r²SCAN on HSE06 geometries gives the Sr_Hf–N_O complex in monoclinic HfO₂ (space group #14) (charge +2, spin 1/2, on the O site with 3 Hf at a mean 2.08 Å, about C1 symmetry, nucleus: O with 1 N at 1.34 Å, 2 Hf at 2.14 to 2.36 Å and 1 Sr at 2.37 Å, 1.34 Å from the atom with the most spin) an e²qQ/h for ¹⁷O of -11.8 MHz and a Voronoi spin population of the atom of 0.138 electrons.